Computed values

r2SCAN+rVV10 predicts that Cl-terminated Si0.5Ge0.5(100)-(2×1) (one Cl per dimer atom) after adsorption of 1.6 O atoms/nm² (1.23 nm² cell) (remark: a rebuilt layer, which a real surface needn't reach; one random arrangement of the alloy) has a pre-modification mean Bader charge of surface Ge that becomes bonded to 1 added O of 0.44 e, a ⟨q_Bader⟩ after modification, surface Ge coordinated by 1 added O of 1.10 e, an avg. Ge-Ge back bond length, surface before modification, intact bonds, surface Ge with 1 added O of 2.447 Å and a final mean length of surviving Ge–Ge back bonds at surface Ge coordinated by 1 added O of 2.433 Å.
r2SCAN+rVV10 gives silicon (100)-(2×1) with a single hydrogen on each dimer atom, after 5.1 H per nm² are replaced by bromine (1.18 nm² cell) a pre-modification mean Bader charge of surface Si that becomes bonded to 1 added Br of 0.68 e, a ⟨q_Bader⟩ after modification, surface Si coordinated by 1 added Br of 0.61 e, an avg. Si-Si back bond length, surface before modification, intact bonds, surface Si with 1 added Br of 2.373 Å and a final mean length of surviving Si–Si back bonds at surface Si coordinated by 1 added Br of 2.376 Å.
r2SCAN+rVV10 predicts that InGaZnO4 (amorphous, initially clean) + 3.4 H(ads) per nm² (1.16 nm² cell) (remark: a rebuilt layer, which a real surface needn't reach; one patch of a glass that a learned potential made) has a pre-modification mean Bader charge of surface O that becomes bonded to 1 added H of -1.21 e, a ⟨q_Bader⟩ after modification, surface O coordinated by 1 added H of -1.29 e, a mean length of the intact back bonds to Ga, In before the modification (surface O bonded to 1 H of the added atoms) of 1.867 Å and a mean length of the intact back bonds to Ga, In after the modification (surface O bonded to 1 H of the added atoms) of 2.034 Å.
r2SCAN+rVV10 gives initially bare NiAl(110), after adsorbing 13.0 Cl per nm² (0.92 nm² cell) (remark: a rebuilt layer, which a real surface needn't reach) a pre-modification mean Bader charge of surface Ni that becomes bonded to 1 added Cl of -1.81 e, a ⟨q_Bader⟩ after modification, surface Ni coordinated by 1 added Cl of -1.17 e, an average initial length of the Ni–Al back bonds left unbroken by the modification, for surface Ni atoms that bond to 1 added Cl of 2.442 Å and a mean Ni–Al back-bond length after modification, intact back bonds of surface Ni bonded to 1 added Cl of 2.448 Å.
r2SCAN+rVV10 gives F-adsorbed Al(111) (θ = 3.6 F/nm², initially adsorbate-free surface) (0.83 nm² cell) (remark: a rebuilt layer, which a real surface needn't reach) a pre-modification mean Bader charge of surface Al that becomes bonded to 1 added F of 0.01 e, an avg. Al-Al back bond length, surface before modification, intact bonds, surface Al with 1 added F of 2.833 Å and a final mean length of surviving Al–Al back bonds at surface Al coordinated by 1 added F of 2.897 Å.
r2SCAN+rVV10 gives initially bare CoSi2(111), ending in a Si-Co-Si trilayer, after adsorbing 16.4 H per nm² (1.10 nm² cell) a pre-modification mean Bader charge of surface Si that becomes bonded to 1 added H of 0.41 e, a ⟨q_Bader⟩ after modification, surface Si coordinated by 1 added H of 1.23 e, an average initial length of the Si–Co back bonds left unbroken by the modification, for surface Si atoms that bond to 1 added H of 2.264 Å and a mean Si–Co back-bond length after modification, intact back bonds of surface Si bonded to 1 added H of 2.300 Å.
r2SCAN+rVV10 predicts that formerly bare RuO2(110) after exchanging 7.7 O per nm² for Cl at 2 Cl per O (1.18 nm² cell) (remark: a rebuilt layer, which a real surface needn't reach; its electronic state is in doubt) has a ⟨q_Bader⟩ before modification, lifted surface Ru bonded to 5 added Cl of 1.97 e, an average Bader charge after modification on lifted surface Ru bonded to 5 added Cl of 1.52 e, a d_avg of uncleaved ruthenium–oxygen back bonds before the surface is modified (surface Ru subsequently raised and coordinated by 5 added Cl) of 1.953 Å and an avg. Ru–O backbond length, post-modification (intact bonds only, raised surface Ru with 5 added Cl attached) of 1.930 Å.
r2SCAN+rVV10 predicts that initially unpassivated InP(110) with fluorine adsorbed to an areal density of 4.1 atoms/nm² (1.47 nm² cell) (remark: a rebuilt layer, which a real surface needn't reach) has a pre-modification mean Bader charge of surface In that becomes bonded to 2 added F of 0.90 e, a ⟨q_Bader⟩ after modification, surface In coordinated by 2 added F of 1.33 e, an average initial length of the In–P back bonds left unbroken by the modification, for surface In atoms that bond to 2 added F of 2.543 Å and a mean In–P back-bond length after modification, intact back bonds of surface In bonded to 2 added F of 2.523 Å.
r2SCAN+rVV10 gives hydroxylated monoclinic HfO2(001), with 7.6 bridging OH per nm², after replacing 1.9 OH per nm² by F (1.05 nm² cell) a pre-modification mean Bader charge of surface Hf that becomes bonded to 1 added F of 2.70 e, a ⟨q_Bader⟩ after modification, surface Hf coordinated by 1 added F of 2.72 e, an average initial length of the Hf–O back bonds left unbroken by the modification, for surface Hf atoms that bond to 1 added F of 2.123 Å and a mean Hf–O back-bond length after modification, intact back bonds of surface Hf bonded to 1 added F of 2.117 Å.
r2SCAN+rVV10 predicts that the originally bare (10-10) face of wurtzite-type ZnO after uptake of 3.0 HBr molecules per square nanometer (1.34 nm² cell) has a pre-modification mean Bader charge of surface Zn that becomes bonded to 1 added Br of 1.24 e, a ⟨q_Bader⟩ after modification, surface Zn coordinated by 1 added Br of 1.24 e, an average initial length of the Zn–O back bonds left unbroken by the modification, for surface Zn atoms that bond to 1 added Br of 1.888 Å and a mean Zn–O back-bond length after modification, intact back bonds of surface Zn bonded to 1 added Br of 1.974 Å.
r2SCAN+rVV10 predicts that I-adsorbed Cu(111) (θ = 4.6 I/nm², initially adsorbate-free surface) (0.66 nm² cell) has a pre-modification mean Bader charge of surface Cu that becomes bonded to 1 added I of -0.03 e, a ⟨q_Bader⟩ after modification, surface Cu coordinated by 1 added I of 0.07 e, an avg. Cu-Cu back bond length, surface before modification, intact bonds, surface Cu with 1 added I of 2.513 Å and a final mean length of surviving Cu–Cu back bonds at surface Cu coordinated by 1 added I of 2.519 Å.
r2SCAN+rVV10 gives F-adsorbed W(110) (θ = 28.3 F/nm², initially adsorbate-free surface) (0.85 nm² cell) (remark: a rebuilt layer, which a real surface needn't reach) a ⟨q_Bader⟩ before modification, lifted surface W bonded to 6 added F of -0.07 e and an average Bader charge after modification on lifted surface W bonded to 6 added F of 3.43 e.